DFT results

one Al atom on defect-free freestanding single-layer 1H-WS$_{2}$, at the highest point of the minimum-energy path through the sheet by r2SCAN+rVV10 -> distance from the sheet's mid-plane 0.00 angstrom, Bader effective charge of Al, positive for electron loss 2.33 e, atomic moment of aluminum by Hirshfeld analysis 0.07 Bohr magnetons, total spin magnetic moment 1 Bohr magnetons, r$_{min}$(Al–W) 2.27 angstrom, r$_{min}$(Al–S) 2.35 angstrom
bare Ru(0001), surface Ru atom (bonded to 9 Ru, and to C and Si of the adsorbate; 0.2 Å above the adsorbate-free surface's top heavy atom) beside reacted SiMe3(NHSiMe3) (split into C5H16NSi2 (on Ru) and CH3 (on Ru)), coverage 0.99 per nm² by r2SCAN on r2SCAN+rVV10 geometries (remark: other products may be lower) -> ground-state Bader charge of Ru -0.13 e, Bader charge of Ru with the core hole (hole charge included) -0.40 e
gas-phase dissociative ionization e⁻ + SiH3(vinyl) → SiH2(vinyl) + H⁺ + 2 e⁻ by CCSD(T)//ωB97X-D3(BJ) (remark: not checked against measurements) -> 0 K thermochemical limit for the reaction 17.44 eV
amorphous InGaZnO4, Ga atom (bonded to 5 O; 3.88 Å from the defect) at interstitial H (charge -1; as H on metal; nearest metals In at 2.1 Å, In at 2.1 Å, Zn at 2.7 Å, Ga at 2.7 Å and In at 2.7 Å) by r²SCAN (remark: not checked against measurements; a learned potential made the glass; usually not the lowest form at this charge; without the cell's charged background, about 0.2 eV higher per unit of positive charge; with the core hole its sign may differ) -> initial-state Ga 1s core-level binding energy shift relative to the Ga average in the defect-free film 0.22 eV, initial-state Ga 1s core-level binding energy shift relative to the same atom in the defect-free structure 0.00 eV
vapor-phase abstraction reaction of SiHF$_{3}$ with hydrogen atoms producing SiF$_{3}$ and H$_{2}$ by ωB97X-D3(BJ) -> distance between the two newly bonded H atoms in the second product 0.76 angstrom, Mayer bond order between the two newly bonded H atoms of the second product 1.00
adsorbate-free Pt(111), one impact of a neutral 14.3 eV Xe atom, projectile launched 45° from the normal, aimed to miss one top-layer platinum atom by 1.71 Å and another by 0.47 Å, 0 K substrate by r2SCAN molecular dynamics (remark: not checked against measurements; one trajectory, not a mean) -> number of substrate bonds left broken 0.00
diamond cubic silicon in Fd$\bar{3}$m, Vac$_{\mathrm{Si}}$, charge +1, spin 1/2, about D2d symmetry, nucleus: Si with 4 Si at 2.34 to 2.39 Å, 2.35 Å from the atom with the most spin, mean of 8 alike by PBEsol on HSE06 geometries (remark: the ground state is unsure; may not be the lowest state of this charge; not fully relaxed; not the lowest state that a search found; the isotropic part lacks core polarization) -> ²⁹Si isotropic hyperfine coupling constant -6.00 MHz, axial component b of the ²⁹Si hyperfine tensor (A∥ = a + 2b) -2.42 MHz
monoclinic hafnium oxide in P2$_{1}$/c, As$_{\mathrm{O}}$, charge +2, spin 1/2, on the O site with 3 Hf at a mean 2.08 Å, about C1 symmetry, nucleus: O with 3 Hf at 2.09 to 2.21 Å and 1 As at 2.25 Å, 2.25 Å from the atom with the most spin by HSE06 (remark: this charge is never the stable one) -> principal component of A(¹⁷O) with the smallest absolute value -11.7 MHz, oxygen-17 hyperfine interaction tensor eigenvalue with the middle absolute value -12.4 MHz, ¹⁷O principal hyperfine coupling constant (largest in magnitude) -39.6 MHz, core-polarization contribution to the ¹⁷O isotropic hyperfine coupling constant 7.17 MHz
the aqueous cleavage of the Y-O bond of Y(OH)F(H2O)-OY(OH)2(H2O) (a cluster model of Y2O3) by F⁻, 3 further explicit waters, etchant at 1 mol/L, a path on which the metal first binds the new group by B3LYP-D4/C-PCM (remark: this method missed its lab check; the metal has fewer neighbors than in many solids, so may react far more easily than its film; the metal may hold too few waters; ωB97M-V's barriers on metals are below measured ones; forms with a further bridge, which can be much lower, were left out) -> ΔG at 25 °C from the lower to the upper of the two points defining the ωB97M-V barrier 38.4 kJ/mol
rutile tin dioxide, La$_{\mathrm{Sn}}$ by HSE06 (remark: less sure for a partly filled d or f shell; a lower state may be missing; the carriers may be the host's own; a charge may not be stable; the host's gap may be too narrow; not checked against measurements) -> (1+/0) defect level above the top of the valence band 0.35 eV, donor ionization energy (1+/0) 2.51 eV
first intermediate in the cleavage of the V–O bond of the V$_{2}$O$_{5}$ cluster model VO(OH)$_{2}$-OVO(OH)$_{2}$ by H$_{3}$PO$_{4}$ in aqueous solution, 3 further explicit waters, etchant at 1 mol/L, a path on which the metal first binds the new group; at this point: with the bond whole and a new group other than water on the metal by ωB97M-V/SMD//B3LYP-D4 -> bond order (Wiberg) of the V–O linkage to the departing fragment 0.71, intrinsic atomic orbital (IAO) charge on the V center 1.44 e, q$_{IAO}$(leaving O) -0.75 e
Cu(111) (clean surface), reaction HfCl4 → HfCl3* + Cl* at a full inhibitor layer of methanesulfonic acid (bound by MeSO3H → CH3SO3* + ½ H2; 5.4 per nm²), supercell area 1.48 nm², p$_{gas}$ = 10 Pa by transition-state theory on r2SCAN+rVV10 (remark: not checked against measurements; an inhibitor lifts off the surface, over an unknown barrier; from a constrained structure, not a true saddle; includes a rearrangement of the surface; the inhibitors move aside, over an unknown barrier; the reference layer relaxed to a lower form; the top may be a constrained point on the way into the layer; with estimated vibrations) -> log10(net TOF / s⁻¹) at 150 °C, without competing reactions 4.2, log10(net TOF / s⁻¹) at 250 °C, without competing reactions 4.1, log10(net TOF / s⁻¹) at 350 °C, without competing reactions 4.0
cluster of 6 Ta atoms on the bare TiN(100) surface, lowest-energy flat-lying configuration by r2SCAN+rVV10 (remark: the program warned about an electronic state) -> d$_{min}$(Ta-Ta) in the cluster 2.53 angstrom, minimum distance to surface N atoms 2.01 angstrom, cluster net charge from Bader analysis 1.08 e, total Hirshfeld spin moment of the cluster 2.8 Bohr magnetons, energy to detach the cluster from the support with its shape held frozen (positive if bound) 18.91 eV
non-crystalline In–Ga–Zn oxide with [In]:[Ga]:[Zn] = 4:1:1, In atom (bonded to 5 O; to 6 O without the defect; 3.75 Å from the defect) at interstitial H (charge -1; as H on metal; nearest metals In at 1.8 Å, In at 1.9 Å, Zn at 3.1 Å, In at 3.3 Å and Ga at 3.3 Å) by r²SCAN (remark: not checked against measurements; a learned potential made the glass; usually not the lowest form at this charge; without the cell's charged background, about 0.2 eV higher per unit of positive charge; with the core hole its sign may differ) -> initial-state In 1s core-level binding energy shift relative to the In average in the defect-free film 0.00 eV, initial-state In 1s core-level binding energy shift relative to the same atom in the defect-free structure -0.09 eV
CF$_{2}$ on a (2×1)-O overlayer at threefold hollows on Mo(110), θ_O = 1/2 ML, 0.89 intact molecules per nm² by r2SCAN+rVV10 -> shortest bond length between an F atom of the adsorbate and an Mo atom of the surface 2.40 angstrom, shortest bond length between an C atom of the adsorbate and an Mo atom of the surface 2.11 angstrom, maximum change in C–F bond length upon adsorption 0.131 angstrom
gaseous CFClBrI, name: bromochlorofluoroiodomethane by ωB97M-V//ωB97X-D3(BJ) -> r$_{rms}$ (added-electron orbital, anion at its optimized geometry) 2.2 angstrom
B + Pd system (two neutral atoms in free space), in the lowest electronic state located by scalar-relativistic r2SCAN -> energy gap between the two lowest electronic configurations found at 0.7 Å 0.40 eV
gas-phase reaction Ni(dmp)2 → Ni(dmp) + dmp, dmp: 3-dimethylaminopropyl by ωB97M-V//PBE0-D3(BJ) (remark: not checked against measurements; unsure, as CCSD(T) disagrees) -> bond dissociation enthalpy, ΔH_298 295.6 kJ/mol, Gibbs free energy of reaction at 298 K and 1 bar 220 kJ/mol, Gibbs free energy of reaction at 500 K and 1 bar 168 kJ/mol, Gibbs free energy of reaction at 700 K and 1 bar 116 kJ/mol
Cl-for-O substitution in amorphous In-Ga oxide with 1 In to every 5 Ga, at the oxygen site whose three bonds to gallium measured 1.83, 1.95 and 1.95 Å before defect formation by DD-PBE0 (remark: a learned potential made the glass; not checked against measurements; one site in one model) -> reaction energy ΔE for V_O (charge 0) + ½Cl$_{2}$ → filled site (charge +1) with E$_{F}$ at the conduction band minimum (negative if favourable) -1.78 eV, reaction energy ΔE for V_O (charge +2) + ½Cl$_{2}$ → filled site (charge +1) with E$_{F}$ at the conduction band minimum (negative if favourable) -2.70 eV
gas-phase ion-pair process e⁻ + MoCl(OH) → MoCl⁺ + OH⁻ + e⁻ by PBE0-D3(BJ)//ωB97X-D3(BJ) (remark: not checked against measurements) -> 0 K thermochemical limit for the reaction 10.49 eV
gaseous Hf(OMe)4(OH2), name: aquatetramethoxohafnium by PBE0-D3(BJ)//ωB97X-D3(BJ) (remark: not checked against measurements) -> ionisation energy (vertical) 8.93 eV, IP_ad 8.25 eV
twin boundary in TaN (WC-type, twin plane (11$\bar{2}$2)) by r²SCAN -> min. N-N interatomic distance, d$_{min}$ 2.73 angstrom, minimum N-Ta internuclear distance 2.05 angstrom, min. Ta-Ta interatomic distance, d$_{min}$ 2.81 angstrom
SiO$_{2}$ (amorphous, 4.1 surface OH per nm²), C atom (in C4H10AlO; bonded to 3 H and C; one of 2 alike) of reacted AlMe2(OiPr) (split into C4H10AlO (on O) and CH3 (on Si)), adsorbed at an areal density of 0.69/nm² by r2SCAN ΔSCF on r2SCAN+rVV10 geometries (remark: not checked against measurements; one small patch, and a learned potential made the glass; the surface is metastable, as it has a lower form; other products may be lower) -> chemical shift of the C 1s binding energy against C with 3 H and one C as neighbours in the free AlMe2(OiPr) molecule 0.02 eV, initial-state part of the C 1s shift (relative to C bonded to 3 H and C in gaseous AlMe2(OiPr)) 0.68 eV, final-state (screening) part of the C 1s shift (relative to C bonded to 3 H and C in gaseous AlMe2(OiPr)) -0.66 eV
a Se vacancy with added H near the interface of amorphous HfO2 on monolayer WSe2, 1.6 Å into the monolayer WSe2 from interface 1 by HISS (remark: one site in one model; the passivant doesn't stay bonded at the defect; its depth differs with its charge; the same calculation in HSE06 missed its lab check) -> energy separation from the monolayer WSe$_{2}$ VBM up to the (+1/0) transition level 0.61 eV